Task: estimate the transition-state theory on ωB97M-V//r2SCAN+rVV10 result for the reaction [C5H7O2]* + Mo(CO)6 → [C5H7O2]Mo(CO)5* + CO at a full inhibitor layer of acetylacetone (enol) (bound by Hacac + NH2* → C5H7O2* + NH3; 3.4 per nm²) on a-Si3N4 surface bearing 4.3 NH2 groups and 4.3 NH groups per nm² (1.16 nm² supercell, gas pressure 10 Pa) (remark: not checked against measurements; its edge-sharing tetrahedra may be unusually reactive; one patch of a glass that a learned potential made; the slab has a lower form; with estimated vibrations).
Answer: log10 of the net rate per site in s⁻¹, ignoring competing reactions (150 °C) -8.0, log10 of the net rate per site in s⁻¹, ignoring competing reactions (250 °C) -6.4 and log10 of the net rate per site in s⁻¹, ignoring competing reactions (350 °C) -5.2